Simulation summary

Al3PSb2 (space group No. 119), selenium-for-phosphorus substitution, 1 out of 5 | LDA (remark: doubtful: it includes the strain energy of another functional's geometry) | substitution energy: 0.33 eV
ScAlN2 (space group No. 8), magnesium-for-scandium substitution (site 3 of 3), 1 out of 6 | r2SCAN | substitution energy: 3.56 eV
GaAl3O6 (space group R3), Zn substituting for Al (site 1 of 3), 1 in 12 | RPBE+D3 (remark: doubtful: it includes the strain energy of another functional's geometry) | substitution energy: 5.61 eV
PtIn2 (space group No. 225), bismuth-for-indium substitution, 1 out of 16 | PW91 (remark: doubtful: it includes the strain energy of another functional's geometry) | substitution energy: 0.47 eV
MgZnO2 (space group No. 59), fluorine-for-oxygen substitution (next to 2 Mg and 4 Zn), 1-in-16 doping, with -2% equibiaxial strain parallel to (010) | PBE+D3 (remark: doubtful: it includes the strain energy of another functional's geometry) | substitution energy: 1.39 eV
ZrTiSi2 (space group Pmc21), In substituting for Si (next to 2 Si, 3 Ti and 4 Zr), 1 in 16 | r2SCAN | substitution energy: 2.08 eV
Ga3PAs2 (space group P3m1), N substituting for P, 1 in 4 | PBE+D3(BJ) (remark: doubtful: it includes the strain energy of another functional's geometry) | substitution energy: 1.25 eV
SiGe (space group No. 44), tin-for-germanium substitution, 1 out of 16 | AM05 (remark: doubtful: it includes the strain energy of another functional's geometry) | substitution energy: 0.34 eV
YSc2AlN4 (space group No. 47), carbon-for-nitrogen substitution (next to 2 Al and 4 Sc), 1 out of 16 | PBE (remark: doubtful: it includes the strain energy of another functional's geometry) | substitution energy: 3.80 eV
zincblende AlSb, indium-for-aluminum substitution, 1 out of 16 | PET-OMat-S (machine-learned potential) | substitution energy: 0.15 eV
GeSi15 (space group Cm), P substituting for Si (site 3 of 15), 1 in 45 | PBEsol (remark: doubtful) | substitution energy: 0.17 eV
SnSi4C5 (space group No. 160), nitrogen-for-carbon substitution (site 4 of 5), 1 out of 15 | SevenNet-l3i5 (machine-learned potential) | substitution energy: -1.10 eV
TiMoS2Se2 (space group P3m1), P substituting for Se (next to 3 Ti), 1 in 8 | LDA (remark: doubtful: it includes the strain energy of another functional's geometry) | substitution energy: 1.78 eV
TiPtSe3Te, iodine-for-tellurium substitution in a sheet, 1 out of 6 | r2SCAN (remark: doubtful: it includes the strain energy of another functional's geometry) | substitution energy: -0.03 eV
Li2RhPtGa4 (space group No. 166), tin-for-gallium substitution (14-fold site), +2% biaxial strain in the (0001) plane (cubic {111}), 1 in 16 substituted | PET-MAD-S 1.6 (machine-learned potential) | substitution energy: 0.27 eV
Ge3Si3N8 (space group No. 174), bismuth-for-germanium substitution, 1 out of 6 | PBEsol | substitution energy: 5.08 eV
GeSn3O8 (space group No. 71), phosphorus-for-oxygen substitution (site 3 of 3), 1 out of 16 | PBEsol (remark: doubtful: it includes the strain energy of another functional's geometry) | substitution energy: 6.09 eV
SnGe2 (space group No. 156), aluminum-for-germanium substitution (next to 4 Sn), 1 out of 16 | LDA+SOC (remark: doubtful: it includes the strain energy of another functional's geometry) | substitution energy: 0.44 eV
LiAgCl2 (space group No. 141), nickel-for-silver substitution, 1 out of 8 | PBE (remark: doubtful: it includes the strain energy of another functional's geometry) | substitution energy: 1.38 eV
4H-Ag (space group P63/mmc), Pt substituting for Ag (site 2 of 2), 1 in 36 | PET-OMAD-S (machine-learned potential) | substitution energy: 0.01 eV
SrSi2 (space group No. 212), germanium-for-silicon substitution, 1 out of 16 | r2SCAN (remark: doubtful: it includes the strain energy of another functional's geometry) | substitution energy: -0.10 eV
GeSi2N4 (space group Pm), B substituting for Si (site 1 of 4), 1 in 8 | PBE (remark: doubtful: it includes the strain energy of another functional's geometry) | substitution energy: 2.74 eV
Bi3SbSe3Te3, bromine-for-selenium substitution (next to 3 Bi) in a sheet, 1 out of 6 | revPBE (remark: doubtful: it includes the strain energy of another functional's geometry) | substitution energy: 0.08 eV
MgCePd (space group No. 189), copper-for-palladium substitution (9-fold site), 1 out of 9 | PBEsol | substitution energy: 1.44 eV